[GGA-PBEsol] Y-Zr-Pd compound Y2ZrPd9 [P4/mmm], neutral H in an interstitial position (H(i)), 24-atom cell: density of states within about 0.4 eV of the Fermi level = 0.283 states/eV per atom
[HSE12] Sr-Ca-Zn-Ga compound SrCa2Zn2Ga2 [R-3m], (11-20) surface, 9.0 Å film: density of states within about 0.2 eV of the Fermi level = 0.233 states/eV per atom